Computed values

bare W(110) vs. amorphous HfO2 at an F density of 6.7 nm⁻², initial uptake of tetrakis(dimethylamido)hafnium with no inhibitor, precursor gas at 10 Pa by transition-state theory on rev-vdW-DF2//r2SCAN+rVV10 (no better than guessing on published processes) (remark: this method missed its lab check on sticking probabilities; first steps on ideal surfaces, not a film's selectivity; one patch of a glass that a learned potential made; the limits are for a further step that takes 1 s or no time; the slab has a lower form; this approach missed its lab check on selectivity; uptake on W(110) may be too high; uptake on fluorinated HfO2 may be too high) -> lower bound on log10[r(W(110))/r(fluorinated HfO2)] at 350 °C 0.0, upper limit of log10 of the uptake rate on W(110) over that on fluorinated HfO2 at 350 °C 3.3